[r2SCAN] La2Fe2Al2C [#12]: nearest neighbours (Fe–C) = 1.81 Å, nearest neighbours (Fe–Al) = 2.47 Å, nearest neighbours (La–C) = 2.78 Å
[r2SCAN+U+rVV10] NaWF6 [P-1]: nearest neighbours (W–F) = 1.88 Å, nearest neighbours (Na–F) = 2.23 Å
[r2SCAN+rVV10] C12H8N2O6U [#9]: nearest neighbours (H–C) = 1.08 Å, nearest neighbours (C–O) = 1.22 Å, nearest neighbours (N–C) = 1.34 Å, nearest neighbours (U–O) = 1.77 Å
[r2SCAN] Sr2Pt3CuGa4 [#115]: nearest neighbours (Cu–Ga) = 2.51 Å, nearest neighbours (Pt–Ga) = 2.51 Å, nearest neighbours (Sr–Pt) = 3.33 Å